We ran vdW-DF-cx on Pt2Mo-type Ni₂V and found that its density of states within about 0.2 eV of the Fermi level is 0.852 states/eV per atom and its mean Fermi velocity is 3.490 10⁵ m/s.
We ran LAK on Nb₅C₂N₃ (P-6m2) and found that its density of states within about 0.2 eV of the Fermi level is 0.435 states/eV per atom.
When rocksalt zirconium carbide (Fm-3m) is calculated with DFT (LDA), the density of states within about 0.2 eV of the Fermi level is 0.151 states/eV per atom and the mean Fermi velocity is 5.583 10⁵ m/s.
We ran r²SCAN+rVV10 on PtMg₂BaSi (I4mm) and found that its density of states within about 0.2 eV of the Fermi level is 0.400 states/eV per atom.
We ran r²SCAN+SOC on Sn₂PbHgTe₄ (P2/m) (remark: doubtful) and found that its density of states within about 0.2 eV of the Fermi level is 0.314 states/eV per atom.
We ran DFT-r2SCAN on HfNb2Ru3 (P4/mmm) and found that its density of states within about 0.2 eV of the Fermi level is 1.099 states/eV per atom.
When Sc₃SiC (Pm-3m) is calculated with DFT-PBEsol, the density of states within about 0.2 eV of the Fermi level is 0.451 states/eV per atom, the shear modulus (Hill average) is 92.56 GPa, the Young's modulus (Hill average) is 219.2 GPa, the elastic constant C11 is 272.6 GPa, the elastic constant C12 is 36.97 GPa and the elastic constant C44 is 78.71 GPa.
When dicalcium cuprate (Immm) is calculated with DFT (LDA), the density of states within about 0.2 eV of the Fermi level is 0.113 states/eV per atom.